Calculated properties

Crystal, Symmetry, Functional, c12 [GPa], c13 [GPa], c33 [GPa], c44 [GPa], Largest local spin magnetic moment μ_spin [μ_B], Poisson's ratio (Voigt–Reuss–Hill average)
Ni₃Rh, I4/mmm, DFT-PBEsol, 195.7, 189.5, 335.0, 150.7, 0.714, 0.299